First-principles data

HSE06 hybrid DFT predicts that BaTb2Mn2O7 [C2/m] (remark: 4f moments left out) has a maximum absolute local magnetic moment on Mn (atomic-sphere integration) of 3.49 μ_B.

HSE06 hybrid DFT predicts that Na₂CrBr₄ [C2/m] has a maximum absolute local magnetic moment on Cr (atomic-sphere integration) of 3.59 μ_B.

HSE06 hybrid DFT gives Fe₃O₂F₄ [Pm] a maximum absolute local magnetic moment on Fe (atomic-sphere integration) of 3.95 μ_B and a maximum absolute local magnetic moment on O (atomic-sphere integration) of 0.27 μ_B.

HSE06 hybrid DFT predicts that SrAlRuO₆ [P312] has a maximum absolute local magnetic moment on Ru (atomic-sphere integration) of 0.53 μ_B.